Simulation summary

formula & symmetry & case & method & remark & net atomic charge of Na from Bader analysis, defect charge state +3 [e] & net atomic charge of Na from Bader analysis, defect charge state +1 [e] & net atomic charge of Na from Bader analysis, defect charge state -2 [e] \\
\hline
Aurivillius-phase SrBi$_{2}$Ta$_{2}$O$_{9}$ & Cmc2$_{1}$ & Na dopant on a Bi site & r²SCAN & this charge state isn't settled & 0.90 & 0.91 & 0.90 \\